DFT results

[HSE06 hybrid DFT] Li₂ZnSiS₂Se₂ [C2]: formation energy = -1.04 eV/atom
[r2SCAN+rVV10] ε-InSe, +0.5% axial strain in the [112̄0] direction: strain energy per atom = 0.137 meV/atom, σ (uniaxial, tension positive) = 0.299 GPa